Calculated properties

We ran PBEsol (partly with r²SCAN force constants) + T-matrix and Boltzmann transport on Si on N's site in BN (F-43m) (charge +2, 3 unpaired electrons, no free-carrier scattering, 1e20 defects/cm³) (remark: the same calculation in r2SCAN missed its lab check on dopants that give free carriers; the defect's scattering is probably a little low; leaves out scattering by the defect's spin or reorientation; from a small supercell, whose images affect the defect strongly) and found that its average inverse relaxation time for phonon-defect scattering at 3 THz is 0.16 ns⁻¹, its average inverse relaxation time for phonon-defect scattering at 4 THz is 0.53 ns⁻¹, its average inverse relaxation time for phonon-defect scattering at 6 THz is 3.8 ns⁻¹, its average inverse relaxation time for phonon-defect scattering at 8 THz is 39 ns⁻¹, its average inverse relaxation time for phonon-defect scattering at 12 THz is 100 ns⁻¹ and its average inverse relaxation time for phonon-defect scattering at 16 THz is 140 ns⁻¹.

We ran r²SCAN + T-matrix and Boltzmann transport on Sc on Al's site in α-Al2O3 (R-3c) (neutral, 1e20 defects/cm³) (remark: this method missed its lab check) and found that its average inverse relaxation time for phonon-defect scattering at 2 THz is 0.20 ns⁻¹, its average inverse relaxation time for phonon-defect scattering at 3 THz is 1.2 ns⁻¹, its average inverse relaxation time for phonon-defect scattering at 4 THz is 5.1 ns⁻¹, its average inverse relaxation time for phonon-defect scattering at 6 THz is 110 ns⁻¹, its average inverse relaxation time for phonon-defect scattering at 8 THz is 100 ns⁻¹ and its average inverse relaxation time for phonon-defect scattering at 12 THz is 84 ns⁻¹.

We ran HSE06 (partly with r²SCAN force constants) + T-matrix and Boltzmann transport on Mn on C's site in 3C-SiC (F-43m) (charge +1, 2 unpaired electrons, Mn relaxed off the site, like an interstitial beside a vacancy, no free-carrier scattering, 1e20 defects/cm³) (remark: the same calculation in r2SCAN missed its lab check on dopants that give free carriers; the defect's scattering is probably a little low; leaves out scattering by the defect's spin or reorientation; from a small supercell, whose images affect the defect strongly) and found that its average inverse relaxation time for phonon-defect scattering at 2 THz is 0.60 ns⁻¹, its average inverse relaxation time for phonon-defect scattering at 3 THz is 5.0 ns⁻¹, its average inverse relaxation time for phonon-defect scattering at 4 THz is 83 ns⁻¹, its average inverse relaxation time for phonon-defect scattering at 6 THz is 220 ns⁻¹, its average inverse relaxation time for phonon-defect scattering at 8 THz is 210 ns⁻¹ and its average inverse relaxation time for phonon-defect scattering at 12 THz is 150 ns⁻¹.

When Pt_In in indium gallium zinc oxide (ZnInGaO4) (R3m, No. 160) (ordered model, q = +1, n_def = 1×10²⁰ cm⁻³, without phonon-carrier scattering) is calculated with PBEsol (partly with r²SCAN force constants) + T-matrix and Boltzmann transport (remark: the same calculation in r2SCAN missed its lab check on dopants that give free carriers; the defect's scattering is probably a little low; the real, disordered material conducts heat much less well), the average inverse relaxation time for phonon-defect scattering at 0.5 THz is 0.017 ns⁻¹, the average inverse relaxation time for phonon-defect scattering at 1 THz is 0.24 ns⁻¹, the average inverse relaxation time for phonon-defect scattering at 1.5 THz is 1.2 ns⁻¹, the average inverse relaxation time for phonon-defect scattering at 2 THz is 4.7 ns⁻¹, the average inverse relaxation time for phonon-defect scattering at 3 THz is 25 ns⁻¹ and the average inverse relaxation time for phonon-defect scattering at 4 THz is 39 ns⁻¹.